First-principles data

Compound; Symmetry; Case; Functional; Volume [Å³/atom]
TcF6; R-3; at 2 GPa; r²SCAN+D3(BJ); 12
CdCu2O3; Pmmn, orthorhombic; -; DFT (r2SCAN); 12
L12 ScIr3; Pm-3m, cubic; -; hybrid DFT (HSE06); 15
ScCuSe2; R-3m, rhombohedral; -; SevenNet-0 (machine-learned potential); 26
AuRhSe2; P6_3/mmc, hexagonal; -; hybrid DFT (HSE06); 22
Pt3Ag5; Cmmm, orthorhombic; -; PET-MAD-S 1.6 (machine-learned potential); 16
Ti2Zr2O; P4/mmm, tetragonal; -; DFT (r2SCAN); 17
ZrIr2Au; P4/mmm; +2% uniaxial strain along [001]; PET-OMAD-S (machine-learned potential); 16